First-principles data

V2Nb4C3 (P-3m1)
functional: PW91
remark: doubtful
density of electronic states g(E) within roughly 0.2 eV on either side of the Fermi level: 0.546 states/eV per atom

GeZnO2 (Cmmm)
functional: HSE06@PBE
calculated electronic band gap: 1.4 eV

NbSe2, sheet
functional: r2SCAN
work function Φ: 5.7 eV

CuAu-ordered InGaP2 (P-4m2)
functional: B3LYP
calculated electronic band gap: 1.9 eV
observed: InGaP2 (phase not stated): band gap 1.86 eV (lattice-matched to GaAs; varies with ordering)